Computed values

α-strontium carbodiimide (Pnma) by derived from r2SCAN and from AFQMC on cohesion (with the RPA's size correction) → cohesive energy per volume by AFQMC 0.338 eV/Å³
trigonal GaSiO3 (P-31m) by derived from r2SCAN and from AFQMC on cohesion (with the RPA's size correction) → cohesive energy per volume by AFQMC 0.498 eV/Å³
orthorhombic MgSiAsP (I2_12_12_1) by derived from r2SCAN and from AFQMC on cohesion (with the RPA's size correction) → cohesive energy per volume by AFQMC 0.165 eV/Å³
tetragonal lithium scandium oxide (I4_1/amd) by derived from r2SCAN and from AFQMC on cohesion (with the RPA's size correction) → cohesive energy per volume by AFQMC 0.596 eV/Å³
orthorhombic BeSiN2 (Pna21) by derived from r2SCAN and from AFQMC on cohesion (with the RPA's size correction) → cohesive energy per volume by AFQMC 0.710 eV/Å³
orthorhombic Ti3SnO8 (Cmmm) by derived from r2SCAN and from AFQMC on cohesion (with the RPA's size correction) → cohesive energy per volume by AFQMC 0.568 eV/Å³
LiInO2 (I41/amd) by derived from r2SCAN and from AFQMC on cohesion (with the RPA's size correction) → cohesive energy per volume by AFQMC 0.406 eV/Å³
beta-diboron trioxide (Cmc2_1) by derived from r2SCAN and from AFQMC on cohesion (with the RPA's size correction) → cohesive energy per volume by AFQMC 0.893 eV/Å³
ilmenite-type zinc tin trioxide by derived from r2SCAN and from AFQMC on cohesion (with the RPA's size correction) → cohesive energy per volume by AFQMC 0.385 eV/Å³
elpasolite Cs2NaScF6 (Fm-3m) by derived from r2SCAN and from AFQMC on cohesion (with the RPA's size correction) → cohesive energy per volume by AFQMC 0.279 eV/Å³